TaV2SnS8 (P2/m) was studied in rev-vdW-DF2, where its formation energy from the elements equals -0.86 eV/atom.
ordered NaAl0.75Ga0.25PH (Cm) was studied in PET-MAD-S 1.6+D3(BJ) (machine-learned potential), where its formation energy from the elements equals -0.56 eV/atom.
Within r²SCAN+SOC, ZrTa4C5 (I4/mmm) (remark: doubtful: it includes the strain energy of another functional's geometry) is found to have a formation energy from the elements of -0.79 eV/atom.
Within MACE-MPA-0 (machine-learned potential), MgPb3S3Se (Cm) is found to have a formation energy from the elements of -0.71 eV/atom.
As measured, PuCl3 (P63/m) has a formation enthalpy of -230 kcal/mol (298 K). Within PET-OMat-S (machine-learned potential), PuCl3 (P63/m) is found to have a formation energy from the elements of -2.18 eV/atom.
ordered MgZr0.5Ti0.5O3 (P21/c) was studied in r2SCAN, where its formation energy from the elements equals -3.22 eV/atom.
Within SevenNet-l3i5 (machine-learned potential), CaZnOS (P63mc) is found to have a formation energy from the elements of -1.86 eV/atom.
Within r2SCAN, ordered Sr1.5Ca0.5IrAuIn4 (Cm) is found to have a formation energy from the elements of -0.59 eV/atom.
CdZn2Se2Te (P3m1) was studied in PET-OMAD-S+D3(BJ) (machine-learned potential), where its formation energy from the elements equals -0.45 eV/atom.
Within r2SCAN, Sb2Ga2O4SeS (I4mm) is found to have a formation energy from the elements of -1.26 eV/atom.
Ti6Ni3AgAl2 (I4mm) was studied in r2SCAN, where its formation energy from the elements equals -0.26 eV/atom.
CaPb2O2Cl2 (C2/m) was studied in r²SCAN+rVV10, where its formation energy from the elements equals -2.00 eV/atom.